First-principles data

Formula  Symmetry  Method  Result
ScVRu  Cmcm, orthorhombic  r2SCAN  absolute value of the nuclear quadrupole coupling constant of vanadium 1.55 MHz; V NQR frequency ν_NQR (highest line) 0.331 MHz; Ru-site Vzz -2.46 ×10²¹ V/m²; asymmetry parameter of the electric field gradient at Ru 0.32; absolute value of the nuclear quadrupole coupling constant of ruthenium 27.3 MHz; Ru NQR frequency ν_NQR (highest line) 8.03 MHz
BaAu2GeTe2Se2  C2, monoclinic  r2SCAN+rVV10  absolute value of the nuclear quadrupole coupling constant of germanium 4.59 MHz; Ge NQR frequency ν_NQR (highest line) 0.708 MHz; Te-site Vzz -45.7 ×10²¹ V/m²; asymmetry parameter of the electric field gradient at Te 0.89; Se-site Vzz -27.9 ×10²¹ V/m²; asymmetry parameter of the electric field gradient at Se 0.94
LiHBrCl  Cm, monoclinic  r2SCAN+rVV10  absolute value of the nuclear quadrupole coupling constant of hydrogen 0.131 MHz; H NQR frequency ν_NQR (highest line) 0.098 MHz; Br-site Vzz 4.48 ×10²¹ V/m²; asymmetry parameter of the electric field gradient at Br 0.67; absolute value of the nuclear quadrupole coupling constant of bromine 33.5 MHz; Br NQR frequency ν_NQR (highest line) 17.9 MHz
Sc4Pd2InGa  R-3m, rhombohedral  r2SCAN  absolute value of the nuclear quadrupole coupling constant of indium 50.2 MHz; In NQR frequency ν_NQR (highest line) 8.37 MHz; Ga-site Vzz 1.44 ×10²¹ V/m²; asymmetry parameter of the electric field gradient at Ga 0.00; absolute value of the nuclear quadrupole coupling constant of gallium 5.96 MHz; Ga NQR frequency ν_NQR (highest line) 2.98 MHz